Within r2SCAN+rVV10, a surface Si atom (bonded to 3 Si, and to Cl of the adsorbate; 2.7 Å below the adsorbate-free surface's top heavy atom) beside reacted ClF3 (split into Cl (on Si), 2 × F (on Si) and Cl2FSi (with Cl2Si from the slab, with no bond to the surface)) on Si(111), with one Cl on each top Si atom (coverage 0.87 per nm²) (remark: other products may be lower) is found to have a smallest bond length d(Si–Si) of 2.33 Å, a length of the longest silicon–silicon bond of 2.41 Å and a distance from surface Si to the bonded Cl atom of the adsorbate of 2.11 Å.